Simulation summary

Calculations on InAlSe3 (space group Cmc21) with rev-vdW-DF2 yield a formation energy per atom of -0.7 eV per atom.

Calculations on TaMo2 (space group I4/mmm) with r2SCAN yield a formation energy per atom of -0.2 eV per atom.

Calculations on NaTiOF3 (space group Ama2) with r²SCANh yield a formation energy per atom of -3.4 eV per atom.

With r2SCAN, we obtain for Hf₅Mg₃N₈ (space group R-3m, #166) a formation energy per atom of -1.8 eV per atom.

Calculations on ZnIn2SnAs4 (space group I-42m) with rev-vdW-DF2 yield a formation energy per atom of -0.2 eV per atom.

With r2SCAN, we obtain for MgHf2CoNi2Sb3 (space group Pnma) a formation energy per atom of -0.4 eV per atom.

With r2SCAN, we obtain for Bi₆Sn₂Zn₃Cs₂ (space group I-43m, #217) a formation energy per atom of -0.2 eV per atom.

With r2SCAN, we obtain for MgCdB24C4 (space group Imm2) a formation energy per atom of -0.1 eV per atom.

With r²SCAN+rVV10, we obtain for CdAuCs₆ (space group Amm2, #38) a formation energy per atom of -0.1 eV per atom.

With HSE06+D3, we obtain for GaInSe₂ (space group R3m, #160) a formation energy per atom of -0.6 eV per atom.

With r2SCAN, we obtain for Nd₂LiHO₃ (space group Immm, #71) a formation energy per atom of -2.7 eV per atom.

Calculations on NdAsO₃ (space group P2₁/m, #11) with r²SCAN+rVV10 yield a formation energy per atom of -2.7 eV per atom.

With r2SCAN, we obtain for PtFe₃ (space group Immm, #71) a formation energy per atom of -0.2 eV per atom.

Calculations on MnBe₂Te₃ (space group Imm2, #44) with r²SCAN+rVV10 yield a formation energy per atom of -0.5 eV per atom.

Calculations on Al₂Mg₄Te₇ (space group P2₁, #4) with r2SCAN yield a formation energy per atom of -0.9 eV per atom.

With r2SCAN, we obtain for Mn₁₁Ge₉N₂₀ (space group I-4, #82) a formation energy per atom of -0.4 eV per atom.

Calculations on lithium metatitanate (space group Immm, #71) with r²SCAN+U yield a formation energy per atom of -2.9 eV per atom. Experiment gives Li2TiO3 (C2/c) a formation enthalpy of -1670.7 kJ/mol (298.15 K).

Calculations on Al₃Ho (space group R-3m, #166) with r2SCAN yield a formation energy per atom of -0.5 eV per atom.

Calculations on Pt2Te3 (space group R-3m) with r²SCAN+D4 yield a formation energy per atom of -0.4 eV per atom.

With r2SCAN, we obtain for Y₄Si₃H₄Br₄F₁₀ (space group P-1, #2) a formation energy per atom of -2.7 eV per atom.

With r2SCAN, we obtain for Hf3CoRh2Bi3 (space group Pnma) a formation energy per atom of -0.3 eV per atom.

With r²SCAN+rVV10, we obtain for Cu3Ta7O19 (space group P63/m) a formation energy per atom of -2.7 eV per atom.

With r2SCAN, we obtain for Pd₃Ni (space group I4/mmm, #139) a formation energy per atom of 0.0 eV per atom.

Calculations on K₂Cu₂Se₃O₉ (space group P2₁/c, #14) with r²SCAN+U yield a formation energy per atom of -1.2 eV per atom.